Formula, Space group, System, Theory, Remark, Surface energy σ [J/m²]
Ga2 Mg1, P63/mmc, "(0001) surface, film 6.8 angstroms in thickness", r2SCAN meta-GGA, "doubtful: the cells may differ in a second way, such as a distortion that only some of them made, so their differences needn't come from the stated change", 1.42
F3 Hg1 Na1, R3c, "(11-20) surface, film 11.7 angstroms in thickness", DFT-LDA, doubtful: it includes the strain energy of another functional's geometry, 0.43
VNbO4, I41/a, "(001) surface, 7.6 Å film", PET-OMat-S (machine-learned potential), "doubtful: the cells may differ in a second way, such as a distortion that only some of them made, so their differences needn't come from the stated change", 0.60
Cl6 Cs1 Pb1 Tl1, P312, "(11-20) surface, film 14.4 angstroms in thickness", r2SCAN meta-GGA, -, 0.10
As1 Sc3 Te2, C2/c, "(010) surface, film 18.0 angstroms in thickness", HSE06 hybrid DFT, doubtful: it includes the strain energy of another functional's geometry, 1.15
Ge1 Mn2 Ta1, Fm-3m, "(110) surface, film 4.2 angstroms in thickness", CHGNet 0.3.0 (machine-learned potential), -, 1.13
Ag1 In1 Ti1 Zn1, P4mm, "(110) surface, film 6.3 angstroms in thickness", HSE06 hybrid DFT, doubtful: it includes the strain energy of another functional's geometry, 1.24
Ni3 W1 Zn2, P4/mmm, "(110) surface, film 3.8 angstroms in thickness", r2SCAN meta-GGA, -, 2.23
Ca2Ga3Al, Cm, "(010) surface, 6.7 Å film", DFT-LDA, doubtful: it includes the strain energy of another functional's geometry, 1.07
Rh4 Sc1, I4/m, "(110) surface, film 8.6 angstroms in thickness", SCAN+rVV10, doubtful: it includes the strain energy of another functional's geometry, 3.02
Mg1 O2 Zn1, Pna21, "(100) surface, film 11.3 angstroms in thickness", BEEF-vdW, doubtful: it includes the strain energy of another functional's geometry, 1.23
Al2 As5 Ga1 In2, Imm2, "(010) surface, film 6.2 angstroms in thickness", r2SCAN+D4, -, 0.85
Sc6Ag5Sn, Immm, "(001) surface, 21.7 Å film", rev-vdW-DF2, doubtful: it includes the strain energy of another functional's geometry, 1.35
Al3 Au2 Ni1 Sc2 Zr1, Amm2, "(010) surface, film 18.7 angstroms in thickness", optB86b-vdW, doubtful: it includes the strain energy of another functional's geometry, 1.83
La1 Pd1 Ru1 Y1, F-43m, "(110) surface, film 9.9 angstroms in thickness", r2SCAN+SOC, -, 1.04
Pt8Al, I4/mmm, "(100) surface, 8.3 Å film", HSE06 hybrid DFT, doubtful: it includes the strain energy of another functional's geometry, 2.21
BaYPd2Ga2, P-3m1, "(11-20) surface, 6.8 Å film", DFT (PBEsol), -, 1.09
Hg1 Sb2, I41/amd, "(110) surface, film 10.3 angstroms in thickness", r2SCAN+SOC, doubtful: it includes the strain energy of another functional's geometry, 0.42
Al1 Au1 Sc1 Zn1, F-43m, "(110) surface, film 4.5 angstroms in thickness", PET-MAD-S 1.6 (machine-learned potential), -, 1.14
Y3RhGa3Si2, P-62m, "(10-10) surface, 17.7 Å film", PET-OMat-S (machine-learned potential), -, 1.10
C1 Zr3, R-3m, "(11-20) surface, film 4.9 angstroms in thickness", HSE06 hybrid DFT, doubtful: it includes the strain energy of another functional's geometry, 2.18
Ti2MoCu, Fm-3m, "(110) surface, 8.7 Å film", DFT-LDA, doubtful: it includes the strain energy of another functional's geometry, 2.38
Cl1 H1 Ni1 O1, R3m, "(010) surface, film 4.9 angstroms in thickness", DFT (PBEsol), -, 0.51
Fe4 Pd2 Pt3, C2/m, "(001) surface, film 23.0 angstroms in thickness", r2SCAN+rVV10, -, 2.47
Br2 Cs1 F2 Rb1, I4mm, "(100) surface, film 6.2 angstroms in thickness", HSEsol+SOC, doubtful: it includes the strain energy of another functional's geometry, 0.26
Mg5 Se4 Te1, I-4m2, "(100) surface, film 6.4 angstroms in thickness", HSE06 hybrid DFT, -, 0.47
Br2 Sr2 Te1, P-3m1, "(11-20) surface, film 9.5 angstroms in thickness", r2SCAN+rVV10, doubtful: it includes the strain energy of another functional's geometry, 0.50
K1 O4 Rb2 Tc1, I-4, "(100) surface, film 15.8 angstroms in thickness", r2SCAN meta-GGA, -, 0.32
Li1 O3, Imm2, "(100) surface, film 6.8 angstroms in thickness", MS1, doubtful: it includes the strain energy of another functional's geometry, 0.27
As1 Pd2 Se1, P21/c, "(001) surface, film 14.2 angstroms in thickness", r2SCAN meta-GGA, -, 0.82
Ge1 Ni3 Si1, P-6m2, "(11-20) surface, film 7.6 angstroms in thickness", DFT (PBEsol), -, 1.78
Pb7 Se6 Te1, C2/m, "(100) surface, film 13.6 angstroms in thickness", DFT-LDA, doubtful: it includes the strain energy of another functional's geometry, 0.46